First-principles data

crystal & case & method & remark & result \\
\hline
P at the Σ7 (321)[-111] symmetric tilt grain boundary in bcc Mo & one solute atom per 0.93 nm² & r²SCAN & this method missed its lab check & segregation energy from a substitutional site in bulk Mo (negative if bound) (most stable site) -1.67 eV \\
Re at the coincidence interface of Mo(110) with Ti-terminated TiN(111) & substituting on the most compressed Mo site, one solute atom per 0.98 nm², matched at 14:13 surface cells, rotated by 0.8°, TiN strained by 0.2% and -2.7% & r²SCAN & not checked against measurements; an idealized interface, with no sites tried inside the TiN & segregation energy from a substitutional site in bulk Mo (negative if bound) -0.07 eV \\